First-principles data

HSE06+D3(BJ) gives La4TeSe3Cl4 (Fmm2) (remark: doubtful: it relaxed to a cell whose proportions differ from the given one's by over 8%) a formation energy of -2.34 eV/atom.
r2SCAN predicts that normal spinel magnesium aluminate (+1.6% strain along [110], no Poisson relaxation) has an energy relative to the unstrained cell of 2.568 meV/atom and a uniaxial stress, positive in tension of 5.857 GPa.